Calculated properties

crystal	system	theory	remark	result
aqueous [Ge(OH)$_5$]⁻ + C$_3$H$_6$O$_3$ ⇌ [Ge(C$_3$H$_4$O$_3$)(OH)$_3$]⁻ + 2 H$_2$O	ligand, in any protonation state: L-lactate	ωB97M-V/C-PCM//B3LYP-D4 with no outer waters	not checked against measurements, and ωB97M-V/SMD's mean absolute error on binding constants is 9.3 log units	log10 of the equilibrium constant at 25 °C 12.6
a-InGaZnO (In:Ga:Zn = 4:1:1)	O atom (bonded to 1 In, 1 Ga and 1 Zn; 2.67 Å from the defect) at interstitial H (charge +1; as a hydroxyl; nearest metals In at 2.5 Å, Zn at 2.5 Å, In at 2.6 Å, In at 2.8 Å and In at 3.0 Å)	HSE06 on r2SCAN geometries	such values missed their lab check; a learned potential made the glass	quadrupole coupling C_Q of ¹⁷O 4.80 MHz
Ir(CH$_2$CHCH$_2$)$_3$ adsorbed on the Ir(111) surface precovered with 1.9 × 10^14 CH$_2$CHCH$_2$/cm²	in-plane cell area 1.61 nm²	optB88-vdW//rev-vdW-DF2	the same calculation in rev-vdW-DF2 missed its lab check on clean surfaces; it binds differently on the clean surface	change in adsorption energy from the clean surface (positive if weaker) 0.25 eV
reaction 1/2 [ScCl3]2(g) + 5/6 Si3H8(g) → ScSi(s) + 3/2 SiCl2(g) + 10/3 H2(g)	-	r2SCAN+rVV10//rev-vdW-DF2	this method missed its lab check, putting depositions too far uphill	electronic reaction energy 3.60 eV; reaction free energy with each gas at 1 bar (200 °C) 1.54 eV; reaction free energy with each gas at 1 bar (300 °C) 1.16 eV; reaction free energy with each gas at 1 bar (400 °C) 0.78 eV